Computed values

According to PET-OMat-S (machine-learned potential), Fe<sub>3</sub>Mn (space group C2/m) ((001) in-plane biaxial strain of +1%) has a volume of 11 Å³/atom.